DFT results

Ca₂Zn₃In (Cm) by HSE06 -> D(E) averaged from about 0.4 eV below to about 0.4 eV above E_F 0.389 states/eV per atom
Bi₃SbS₂Se₄ (Pm) by rVV10 -> mean atomic volume 28.5 Å³ per atom
(100) Sr₅N₂S₂ surface (C2/m), d_slab = 11.3 Å by PET-OMat-S+D3(BJ) (machine-learned potential) -> γ_surf 0.57 J m⁻²
LaAu2In2 (I4/mmm) by MACE-MPA-0 (machine-learned potential) -> B_0 75 GPa
(112̄0) RbKAg₂Te₂ surface (P3̄m1), d_slab = 11.8 Å by PBEsol -> calculated band gap E_g 1.29 eV
Mg₄In₄Sn (I4/mmm), neutral tin self-interstitial, 27-site supercell by PBEsol -> D(E) averaged from about 0.4 eV below to about 0.4 eV above E_F 0.392 states/eV per atom
Ba₄SnGeP₄ (P2₁) by rMS-RPBEl (remark: doubtful: it includes the strain energy of another functional's geometry) -> E_form -0.89 eV atom⁻¹
Ga3Al3PAs5 (Pm), neutral Ga vacancy (next to 3 As and 1 P), 24-atom cell, from the pure elements by LAK (remark: doubtful: it includes the strain energy of another functional's geometry) -> ΔE_f 4.05 eV
NbGeTe₄, neutral missing tellurium atom (next to 2 Nb and 3 Te) in a sheet, 36-site supercell by HISS (remark: doubtful: the cells may differ in a second way, such as a distortion that only some of them made, so their differences needn't come from the stated change) -> D(E) averaged from about 0.4 eV below to about 0.4 eV above E_F 0.295 states/eV per atom
(101) Nb₄AlB surface (P4/mcc), d_slab = 3.9 Å by r2SCAN+rVV10 -> D(E) averaged from about 0.2 eV below to about 0.2 eV above E_F 0.721 states/eV per atom
Ag3Al (C2/c), Au substituting for Ag (next to 8 Ag and 4 Al), 1 in 24 by MACE-MPA-0 (machine-learned potential) -> substitutional energy -0.40 eV
Y₄SiGeS₂ (I4̄m2), bismuth atom occupying a germanium lattice site, 1-in-4 replacement by PET-MAD-S 1.6 (machine-learned potential) -> substitutional energy 0.18 eV